Calculated properties

compound, space group, system, method, remark, result
CdHg2S3, Cm, "neutral missing Hg atom, periodic cell with 30 atoms", PBEsol, -, average outward displacement of the defect's nearest neighbors -0.168 Å; maximum change in position of a host atom 0.175 Å
Sr2PdZn, R3m, "neutral Pd on the Zn site, periodic cell with 28 atoms", r2SCAN, -, average outward displacement of the defect's nearest neighbors 0.138 Å; maximum change in position of a host atom 0.138 Å
In3GaTe2Se2, P3m1, "neutral missing Ga atom (site 1 of 2), periodic cell with 48 atoms", rVV10, -, average outward displacement of the defect's nearest neighbors 0.161 Å; maximum change in position of a host atom 0.593 Å
clinopyroxene cobalt metagermanate, -, "neutral missing O atom (site 2 of 3), periodic cell with 40 atoms", HSE06, doubtful: the result may have an error that comes from the set-up or the analysis, average outward displacement of the defect's nearest neighbors -0.244 Å
Co4Cu7Al, Cm, "neutral missing Co atom (next to 1 Al, 2 Co and 9 Cu), periodic cell with 36 atoms", PBEsol, -, average outward displacement of the defect's nearest neighbors -0.008 Å; maximum change in position of a host atom 0.102 Å
Hf3Ti2W3C4, P3m1, "neutral missing W atom (site 3 of 3), periodic cell with 48 atoms", r2SCAN, -, average outward displacement of the defect's nearest neighbors 0.041 Å; maximum change in position of a host atom 0.192 Å
Y3Co3In, Cmcm, "neutral Co on the In site, periodic cell with 42 atoms", r2SCAN, -, average outward displacement of the defect's nearest neighbors -0.363 Å; maximum change in position of a host atom 0.425 Å
ordered W0.75Mo1.25N, Pmm2, "neutral missing W atom (site 1 of 3), periodic cell with 24 atoms", r2SCAN, -, average outward displacement of the defect's nearest neighbors -0.001 Å; maximum change in position of a host atom 0.122 Å